PBEsol gives a substitutional nitrogen impurity at the oxygen site (N_O) (next to 2 In and 1 Sc) in K2ScInO4 in P2/m (1 in 16) a net spin magnetic moment per cell of 1 Bohr magnetons and a maximum local spin moment of 0.644 Bohr magnetons.
r²SCAN+D3(BJ) predicts that a substitutional scandium impurity at the cadmium site (Sc_Cd) in stannite Cu2CdGeSe4 in I-42m (1 in 5) has a net spin magnetic moment per cell of 0.926 Bohr magnetons and a maximum local spin moment of 0.298 Bohr magnetons.
r2SCAN predicts that a substitutional nitrogen impurity at the oxygen site (N_O) (next to 1 Ge) in U2SiGeO8 in I-4 (12.5% N) has a net spin magnetic moment per cell of 3 Bohr magnetons and a maximum local spin moment of 1.776 Bohr magnetons.
r²SCAN+rVV10 gives a neutral vacant zinc site (Va_Zn) (next to 1 S and 3 Se) in Cd5Zn2S6Se in R3m (42-atom cell) (remark: doubtful: the moment doesn't fit the electron count, so bands are partly filled on this k-mesh) a net spin magnetic moment per cell of 1.008 Bohr magnetons and a maximum local spin moment of 0.148 Bohr magnetons.
PBEsol gives the neutral carbon self-interstitial (C_i) in Ti4CrCN4 in R3m (40-atom cell) (remark: doubtful) a net spin magnetic moment per cell of 7.673 Bohr magnetons.
r²SCAN+D3(BJ)-ATM gives neutral antimony on the aluminum site (Sb_Al) (next to 4 Sb) in Ga2Al4AsSb5 in C2 (36-atom cell) a net spin magnetic moment per cell of 0.000 Bohr magnetons and a maximum local spin moment of 0.000 Bohr magnetons.
r2SCAN predicts that a neutral vacant chlorine site (Va_Cl) (site 1 of 3) in CsAlCl4 in Pnma (24-atom cell) has a net spin magnetic moment per cell of 1 Bohr magnetons and a maximum local spin moment of 0.221 Bohr magnetons.
rev-vdW-DF2 predicts that a substitutional aluminum impurity at the germanium site (Al_Ge) (site 2 of 2) in Mg3In2Ge3N8 in P-4 (1 in 6) (remark: doubtful) has a net spin magnetic moment per cell of 0.438 Bohr magnetons and a maximum local spin moment of 0.073 Bohr magnetons.
HSE06 gives a neutral vacant plutonium site (Va_Pu) (next to 6 S) in Pu4SeS3 in Pm-3m (32-atom cell) a net spin magnetic moment per cell of 80.01 Bohr magnetons and a maximum local spin moment of 4.880 Bohr magnetons.
r²SCAN+D3(BJ)-ATM predicts that a substitutional tungsten impurity at the niobium site (W_Nb) in LiSc2NbO6 in R3 (1 in 4) has a net spin magnetic moment per cell of 1 Bohr magnetons.
PBEsol gives a substitutional antimony impurity at the magnesium site (Sb_Mg) (site 2 of 2) in Mg2ZnS3 in Cc (1 in 12) a net spin magnetic moment per cell of 1 Bohr magnetons and a maximum local spin moment of 0.295 Bohr magnetons.
vdW-DF2 gives a neutral In vacancy (site 4 of 5) in In5Ga3Se5S3 in P3m1 (48-atom cell) (remark: doubtful: the moment doesn't fit the electron count, so bands are partly filled on this k-mesh) a net spin magnetic moment per cell of 0.626 Bohr magnetons and a maximum local spin moment of 0.051 Bohr magnetons.
LDA gives a neutral vacant phosphorus site (Va_P) (next to 1 Ga and 3 In) in In4GaP2As3 in P1 (30-atom cell) (remark: doubtful) a net spin magnetic moment per cell of 0.001 Bohr magnetons and a maximum local spin moment of 0.000 Bohr magnetons.
r²SCAN+rVV10 predicts that a substitutional nitrogen impurity at the oxygen site (N_O) (site 1 of 3) in YGaO3 in C2/c (1 in 24) has a net spin magnetic moment per cell of 1 Bohr magnetons and a maximum local spin moment of 0.649 Bohr magnetons.
r2SCAN predicts that Ti substituting for Bi in Bi2Se3 in R-3c (1 in 12) has a net spin magnetic moment per cell of 1 Bohr magnetons and a maximum local spin moment of 0.888 Bohr magnetons.
r²SCAN+D4 predicts that a substitutional arsenic impurity at the tellurium site (As_Te) (site 1 of 3) in MgCd5Te6 in P-4m2 (1 in 12) (remark: doubtful) has a net spin magnetic moment per cell of 0.407 Bohr magnetons and a maximum local spin moment of 0.131 Bohr magnetons.
r²SCAN+rVV10 gives the neutral oxygen self-interstitial (O_i) in Ba3Ti2MnO9 in P-3m1 (45-atom cell) a net spin magnetic moment per cell of 9 Bohr magnetons and a maximum local spin moment of 2.587 Bohr magnetons.
PBEsol+U+SOC predicts that Si substituting for Ga in GaVO4 in Pnc2 (25% Si) has a net spin magnetic moment per cell of 0.998 Bohr magnetons, a maximum local spin moment of 0.981 Bohr magnetons and a largest magnitude of the atomic orbital moment μL of 0.011 Bohr magnetons.
BEEF-vdW gives a substitutional lead impurity at the thallium site (Pb_Tl) (site 1 of 2) in CsRbTl2I4 in P2/m (1 in 8) a net spin magnetic moment per cell of 1 Bohr magnetons and a maximum local spin moment of 0.303 Bohr magnetons.
MS-PBEl predicts that Cl substituting for Se in Sn3SeTe2 in P-3m1 (1 in 4) (remark: doubtful: the moment doesn't fit the electron count, so bands are partly filled on this k-mesh) has a net spin magnetic moment per cell of 0.554 Bohr magnetons and a maximum local spin moment of 0.027 Bohr magnetons.
PBEsol+SOC predicts that a substitutional europium impurity at the potassium site (Eu_K) in tetragonal KNbO3 (25% Eu) (remark: doubtful) has a net spin magnetic moment per cell of 6.502 Bohr magnetons, a maximum local spin moment of 6.431 Bohr magnetons and a largest magnitude of the atomic orbital moment μL of 0.516 Bohr magnetons.
r²SCAN+rVV10 gives a neutral vacant phosphorus site (Va_P) in cristobalite-type PNO in I212121 (48-atom cell) a net spin magnetic moment per cell of 1 Bohr magnetons and a maximum local spin moment of 0.264 Bohr magnetons.
GAM gives Nb substituting for Zr (site 3 of 6) in Zr6O11 in Pmm2 (16.7% Nb) a net spin magnetic moment per cell of 1 Bohr magnetons and a maximum local spin moment of 0.839 Bohr magnetons.
LDA gives a neutral vacant arsenic site (Va_As) (site 1 of 5) in Ga8P3As5 in R3m (48-atom cell) (remark: doubtful) a net spin magnetic moment per cell of 0.260 Bohr magnetons and a maximum local spin moment of 0.022 Bohr magnetons.